Computed values

bare amorphous Al2O3, etch step *AlF + HF(g) → *AlF-F + H (on 1 O) (HF splitting its H-F bond; once the site has reacted with 1 HF), at a site with one Al that starts bonded to F at 1.66, O at 1.71, O at 1.79 and O at 1.83 Å, 1.11 nm² cell / transition-state theory on HSE06-D3(BJ)//r2SCAN+rVV10 (remark: not checked against measurements; one patch of a glass that a learned potential made) / log10 of the rate constant in s⁻¹ for reaction from the adsorbed state at 25 °C: 8.8 / log10 of the rate constant in s⁻¹ for reaction from the adsorbed state at 250 °C: 10.5 / log10 of the rate constant in s⁻¹ for reaction from the adsorbed state at 600 °C: 11.4
Co [P63/mmc], interstitial S, ferromagnetic, most stable site, S next to 7 Co, S taken from S2 gas / r2SCAN on rescaled RPBE geometries (remark: not checked against measurements; this functional tends to overestimate metals' moments) / heat of solution without zero-point correction: 2.13 eV / energy of solution E_sol corrected for zero-point vibrations using RPBE frequencies: 2.19 eV
Ru(0001), with a quarter layer of O in hcp hollows (2×2), Zn atom (in CH3Zn; bonded to C, and to 3 Ru of the surface) of reacted ZnMe2 (split into CH3Zn (on Ru) and CH3 (on Ru)), coverage 0.99 per nm² / PBEsol ΔSCF on r2SCAN+rVV10 geometries (remark: not checked against measurements; other products may be lower) / core-level Zn 2p3/2 binding-energy shift (relative to Zn bonded to 2 C in gaseous ZnMe2, after adding the adsorbate-free surface's work function): -2.30 eV
glassy In2O3, O atom (bonded to 3 In at 2.03 to 2.15 Å) (the higher in coupling of 2 such), quenched, defect-free, sample ID 7 / r2SCAN with semicore states (remark: such values missed their lab check; a learned potential made the glass) / C_Q (e²qQ/h) of ¹⁷O: 4.35 MHz
(111) face of Cu2O with no preadsorbed species, etch step HCl(g) → Cl (on 1 Cu) + H (on 1 O), with the surface's Cu-Cu formed, and Cu-Cu parted (HCl splitting its H-Cl bond, starting over Cu and O), A_cell = 1.24 nm² / HSE06-D3(BJ)//r2SCAN+rVV10 (remark: the surface is metastable, as it has a lower form) / computed thin-slab bandgap (before the etch step, surface states included): 2.05 eV / vacuum-referenced highest occupied eigenvalue of the slab prior to the step: -5.84 eV / slab LUMO energy vs. vacuum before the reaction step: -3.79 eV / computed E_gap (thin slab, incl. surface states, products adsorbed): 1.93 eV
the aqueous equilibrium [WO(OH)3(H2O)2] + C2H4O2 ⇌ [WO(C2H3O2)(OH)2(H2O)2] + H2O, ligand, in any protonation state: acetate / PBE0-D3(BJ)/SMD//B3LYP-D4 with no outer waters (remark: not checked against measurements, and ωB97M-V/SMD's mean absolute error on binding constants is 9.3 log units) / decimal logarithm of the equilibrium constant K at 25 °C: 3.5
(001)-oriented polar orthorhombic Hf0.5Zr0.5O2 (space group Pca2_1) between short-circuited (110)-oriented molybdenum electrodes, 8 cation layers thick, ordered cation sublattice, bcc Mo matched to the film's in-plane cell, single-domain model with abrupt interfaces, polarization taken relative to cubic fluorite, Ti-substituted first electrode plane at the top interface, polarization pointing away from that interface / RPBE on r2SCAN+rVV10 geometries (remark: the same calculation in HSE06 missed its lab check) / Schottky barrier for electrons ΦBn (P away from the contact): 0.93 eV / n-type Schottky barrier with polarisation pointing towards the interface: 1.46 eV / hole Schottky barrier height with polarization pointing away from the interface: 3.23 eV / hole Schottky barrier height with polarization pointing toward the interface: 2.70 eV
zinc-blende InAs [F-43m], La on In's site, neutral, 1e20 defects/cm³ / r2SCAN + T-matrix and Boltzmann transport (remark: this method missed its lab check; the host's gap nearly or wholly closes in this functional) / lattice thermal conductivity (T = 300 K, boundary mean free path Λb = 20 nm): 2.56 W/(m K) / lattice thermal conductivity (T = 300 K, boundary mean free path Λb = 100 nm): 4.52 W/(m K) / lattice thermal conductivity (T = 300 K, boundary mean free path Λb = 1000 nm): 6.89 W/(m K)
amorphous Ga-Zn-O with Ga:Zn = 2:1, Ga atom (neighbours O at 1.87, 1.91, 1.93, 1.93 and 2.07 Å; nearest metal Ga at 2.99 Å; 5.38 Å from the defect) at an O vacancy holding one H (charge 0; as H on metal; the missing O was bonded to 2 Ga and 1 Zn; nearest metals Zn at 1.7 Å, Ga at 1.8 Å, Ga at 2.2 Å, Zn at 3.8 Å and Zn at 3.8 Å) / r2SCAN (remark: a learned potential made the glass; the structure isn't a minimum in HSE06; it may ionize in a larger cell; this form is never the stable one in HSE06) / s-channel spin population in the atom's projector augmented-wave sphere: 0.007 electrons / p-electron spin moment of the atom within its PAW sphere: 0.003 electrons / d-orbital spin population in the atom's PAW sphere: 0.001 electrons
otherwise H-covered Si(110), band of the bend of SiH bonded to Ge and two Si (mixed with the bend of SiH bonded to three Si; 3 modes per cell) beside the reacting site before the step SiH2Cl2(g) → SiHCl2* + H* (at two bonded surface atoms (bare Ge and bare Ge)), 1.3 nm² cell / PBEsol (remark: not checked against measurements) / per-cell infrared absorption intensity for light polarized normal to the surface: 1.8 km/mol
amorphous Ga-Zn-O with Ga:Zn = 1:5, nearest metal to an H on metal at an O vacancy holding two H (charge 0) / r2SCAN ΔSCF (remark: not checked against measurements; a learned potential made the glass; most sites include a lasting rearrangement of the glass) / Eb(Zn 2p, highest of 10 Zn sites) − Eb(Zn 2p, defect-free film mean): 0.68 eV / 1σ width of the Zn 2p core-level shift (CLS) distribution for the 10 sites where that species is Zn: 0.31 eV
amorphous In-Ga-Zn oxide (In:Ga:Zn = 3:1:1), In atom (bonded to 5 O; to 6 O without the defect; 3.34 Å from the defect) at interstitial H (charge +1; as a hydroxyl; nearest metals In at 2.6 Å, In at 2.6 Å, In at 2.6 Å, Ga at 2.7 Å and In at 2.8 Å) / r2SCAN (remark: such values missed their lab check, which had only other elements; a learned potential made the glass; includes a lasting rearrangement of the glass) / ¹¹⁵In nuclear quadrupole coupling constant (C_Q): -324 MHz / EFG tensor asymmetry: 0.72
the gas-phase protolysis W(CH3O)2Br3 + CH3OH → W(CH3O)3Br2 + HBr / ωB97M-V//ωB97X-D3(BJ) (remark: this method missed its lab check on activation energies; the saddle lies below the separated products; strong spin-orbit coupling is left out) / ΔH‡ (298 K, doublet path, vs. separated reactants): -10.0 kJ mol⁻¹
MgSe8Zn7 [F-43m, No. 216], B interstitial, alloy with an ordered atomic arrangement / r2SCAN / Bader charge on B for defect charge state q = +1: 0.47 e / Bader charge on B for defect charge state q = 0: 0.23 e / Bader charge on B for defect charge state q = -1: 0.09 e
amorphous In-Ga-Zn-O (In:Ga:Zn = 3:2:1), O atom (bonded to 2 In and 1 Ga; 3.11 Å from the defect) at an O vacancy (charge +2; the missing O was bonded to 1 In and 2 Ga; nearest metals In at 2.2 Å, Ga at 2.4 Å, Ga at 3.2 Å, In at 3.7 Å and Ga at 3.8 Å) / r2SCAN (remark: not checked against measurements; a learned potential made the glass; without the cell's charged background, about 0.2 eV higher per unit of positive charge; with the core hole its sign may differ) / initial-state O 1s core-level binding energy shift relative to the O average in the defect-free film: -0.22 eV / initial-state contribution to the O 1s binding energy shift, referenced to the same atom with no defect present: 0.05 eV
5-layer stack of InSe in AbbA BccB CaaC BccB CaaC stacking, atomic planes listed from the bottom, A/B/C for anions and a/b/c for cations / LDA (remark: not checked against measurements) / difference in mean electrostatic potential at the atomic sites (layer 2 minus layer 1, counted from the bottom): 6.8 mV / difference in mean electrostatic potential at the atomic sites (layer 3 minus layer 2, counted from the bottom): -11.5 mV / difference in mean electrostatic potential at the atomic sites (layer 4 minus layer 3, counted from the bottom): 17.9 mV / difference in mean electrostatic potential at the atomic sites (layer 5 minus layer 4, counted from the bottom): -37.1 mV
amorphous In-Ga-Zn oxide (In:Ga:Zn = 5:1:3), In atom (bonded to 4 O; 3.06 Å from the defect) at interstitial H (charge +1; as a hydroxyl; nearest metals In at 2.5 Å, Ga at 2.5 Å, Zn at 2.9 Å, In at 2.9 Å and In at 3.1 Å) / r2SCAN (remark: not checked against measurements; a learned potential made the glass; includes a lasting rearrangement of the glass; without the cell's charged background, about 0.2 eV higher per unit of positive charge; with the core hole its sign may differ) / initial-state In 1s core-level binding energy shift relative to the In average in the defect-free film: 0.03 eV / initial-state contribution to the In 1s binding energy shift, referenced to the same atom with no defect present: -0.06 eV
amorphous In-Zn-O with In:Zn = 2:1, O atom (bonded to 4 In and 1 Zn at 2.13 to 2.50 Å), quenched, defect-free, sample ID 4 / LAK on r2SCAN geometries (remark: such values missed their lab check; a learned potential made the glass) / C_Q (e²qQ/h) of ¹⁷O: -1.46 MHz
dangling bond of As3≡Ga• type near the GaAs(110)/HfO2 interface, 1.0 Å into the GaAs from interface 2, the lower (110) face of GaAs against HfO2, total charge 0, reaction: Ga• + NH3 → Ga-NH2 + H / r2SCAN + harmonic transition-state theory (remark: one path at one site in one model; the released atom ends up bonded, not free; only H's modes are counted; no tunnelling; not checked against measurements) / kr,H/kr,D at 125 °C: 2.1 / kr,H/kr,D at 400 °C: 1.7
zinc-blende CSi, native C interstitial, 3C polytype, charge +2, D2d symmetry, local vibrational mode: the 2nd highest of 2, an asymmetric Si-C-Si stretch, degenerate, in a phonon gap / r2SCAN / fraction of the mode's kinetic energy localized on the defect's C atom: 0.29 / fractional contribution to the mode kinetic energy from a Si neighbour 1.87 Å away from the C of the defect: 0.10 / fractional contribution to the mode kinetic energy from a Si neighbour 1.88 Å away from the C of the defect: 0.10 / fractional contribution of a nearby carbon atom to the kinetic energy of the mode (greater of 2 such contributions): 0.08 / modal KE fraction (nearby C, lower value of 2): 0.08 / vibration angle of the defect's C atom from a ⟨110⟩ direction: 1 °
fluorinated bixbyite Y2O3(111), with 9.3 F per nm², etch step *YF3 + HF(g) → *YF3-F + H (on 1 O), where F is shared with Y (HF splitting its H-F bond), 1.94 nm² cell / r2SCAN+rVV10 (remark: not checked against measurements; the surface has many forms, and lower ones may exist) / ΔE_ads prior to reaction (< 0 when bound): -0.88 eV / product energy relative to the separated reactants: -0.10 eV
reaction Rh(Me-amd)(CO)* → Rh(Me-amd)* + CO* on Si-terminated MnP-type RhSi(011) (axes b < a < c) precovered with 15.2 Si per nm², 1.58 nm² cell, Me-amd: N,N'-dimethylacetamidinate / rev-vdW-DF2 (remark: the barrier may be far too high, as the path may not begin at the reactant's lowest pose; the surface itself rearranges) / Rh-C bond length in the transition state (breaking bond): 3.03 Å / imaginary frequency of the transition state (magnitude, rigid slab): 125 cm^-1 / net atomic Bader charges summed over the adsorbate in the transition state: -1.94 e / zero-point energy correction to the forward activation energy: -0.04 eV
gas-phase oxidative addition NbHCp2 + SiH2Cl2 → NbH(SiH2Cl)Cp2Cl / collision-limit rate theory on ωB97M-V//ωB97X-D3(BJ) (remark: this method missed its lab check on rates; no saddle was found, and the real rate may be far lower; needs a change of spin, so may be far slower; may be far slower at low pressure; an atom bridges the metal and another atom in the product) / upper-bound log10 k_inf (singlet pathway, T = 100 °C, k_inf in cm3 molecule-1 s-1): -9.6 / upper-bound log10 k_inf (singlet pathway, T = 200 °C, k_inf in cm3 molecule-1 s-1): -9.5 / upper-bound log10 k_inf (singlet pathway, T = 300 °C, k_inf in cm3 molecule-1 s-1): -9.5 / upper-bound log10 k_inf (singlet pathway, T = 400 °C, k_inf in cm3 molecule-1 s-1): -9.5
rhombohedral AlLaO3, H interstitial paired with a La vacancy, charge -2, C2 symmetry, local vibrational mode: the highest of 2, mainly a stretch of O-H / r2SCAN / single-mode anharmonic fundamental ν01: 3519 cm^-1 / anharmonic first-overtone frequency: 6879 cm^-1 / anharmonic fundamental frequency with H replaced by D: 2591 cm^-1 / anharmonic H/D frequency ratio: 1.358 / relative anharmonic shift from the harmonic wavenumber: -4.2 %
aqueous-phase ligand substitution step [Zr(C5H7O2)(OH)(H2O)4]²⁺ + C5H8O2 ⇄ [Zr(C5H7O2)2(H2O)4]²⁺ + H2O, ligand, in any protonation state: acetylacetonate / LC-ωPBE-D3(BJ)/SMD//B3LYP-D4 with no outer waters (remark: not checked against measurements, and ωB97M-V/SMD's mean absolute error on binding constants is 9.3 log units) / decimal logarithm of the equilibrium constant K at 25 °C: 3.9
Ta_Al substitutional defect at the NiAl(110)/Ru(0001) coincidence-lattice interface, 1 solute per 0.93 nm², 8:15 surface unit cell match, twist angle 30°, Ru strain -0.2% and -2.2% / PBEsol (remark: not checked against measurements; an idealized interface, with no sites tried inside the Ru) / segregation energy at the most stable site, relative to a substitutional site in bulk NiAl (negative = favorable segregation): -0.51 eV
1T-HfS2, vanadium dopant on a Hf site / HSE06 / shortest V–S bond length, q = 0: 2.29 Å / V off-site displacement, q = 0: 0.11 Å / shortest V–S bond length, q = -1: 2.47 Å / V off-site displacement, q = -1: 0.00 Å / shortest V–S bond length, q = -2: 2.54 Å / V off-site displacement, q = -2: 0.00 Å
regular C-C bond with added H and OH near the interface of SiO2 on the polar faces of 4H-SiC (model 4), in the 4H-SiC, 1.1 Å away from interface 1 with SiO2, Si face (0001) / HSE06 (remark: one site in one model; the defect moves or rebonds away from this site; a lower structure may be missing; its depth differs with its charge; not checked against measurements) / binding energy (positive if bound) relative to a free H atom and a free OH radical (charge +1 before and after): 4.86 eV
bare monoclinic ZrO2(-111), C atom (in C4H10N; bonded to 2 H, N and C; one of 2 alike) of reacted Ta(NtBu)(NEt2)3 (split into C12H29N3Ta (on O and Zr) and C4H10N (on Zr)), coverage 0.56 per nm² / HSE06 ΔSCF on r2SCAN+rVV10 geometries (remark: its lab check passed, but had no case like this; other products may be lower) / BE(C 1s) relative to E_vac of the surface prior to adsorption (single-line experimental calibration): 290.18 eV
monoclinic HfO2 [P21/c], Ca on Hf's site next to a vacancy of O, charge -1, spin 1/2, on the O site with 3 Hf at a mean 2.08 Å, about C1 symmetry, nucleus: Hf with 6 O at 2.04 to 2.23 Å, 3.44 Å from the atom with the most spin / HSE06 / Voronoi spin population of the atom: 0.230 electrons / net s-electron spin within the atom's projector augmented-wave sphere: 0.003 electrons / atomic p spin population ρp (PAW sphere): 0.007 electrons / d-orbital spin population in the atom's PAW sphere: 0.104 electrons
α-cristobalite SiO2(101) surface with 4.9 single silanol groups per nm², band of the Si-O stretch of OH bonded to Si (mixed with the bend of OH bonded to Si; motion of the slab's own bonds; the lower in wavenumber of 2 such; 2 modes per cell) at the reacting site before the step O-SiMe3* + SiH2Cl2 → O-SiH2Cl* + SiMe3Cl (earlier: SiMe3(NMe2) binds at O-H and loses NMe2 as HNMe2), 1.6 nm² per periodic cell / PBEsol (remark: not checked against measurements; rough, from few k-points) / in-plane infrared intensity Ix + Iy per cell: 300 km/mol
GaInO4Zn [P2/m, No. 10], F interstitial paired with a Hf dopant on an In site, ordered-cation cell, In site, coordination number 6 (O), d_avg = 2.19 Å, M = 1 μB (q = +1), M = 0 μB (q = 0), metastable at q = +1 / HISS (remark: such values missed their lab check) / vertical transition energy for radiative electron capture, initial charge state +1: 0.58 eV / vertical hole photoionization energy of the defect in charge state +1: 3.46 eV